First-principles data

HSE06 predicts that Fe on Ga's site next to Zn on Ga's site in wurtzite GaN [P63mc] (charge 0, spin 2, about C1 symmetry, nucleus: Fe with 4 N at 1.87 to 1.95 Å, part of the defect and with the most spin) (remark: transition-metal guests' couplings missed their lab check; the orbital term is left out, and may be large) has an isotropic ⁵⁷Fe hyperfine coupling a of -15.1 MHz and an axial ⁵⁷Fe hyperfine coupling b (A∥ = a + 2b) of 1.63 MHz.